Formula & Symmetry & Case & Functional & Result \\
\hline
trigonal Pt$_{2}$Ga$_{2}$Al (11$\bar{2}$0) & P$\bar{3}$m1 & 12.7 Å thick & MS-PBEl & work function Φ 4.7 eV \\
tetragonal ordered W$_{0.5}$Mo$_{0.5}$Si & P4mm & - & HSE12s & density of electronic states g(E) within roughly 0.4 eV on either side of the Fermi level 0.262 states/eV per atom \\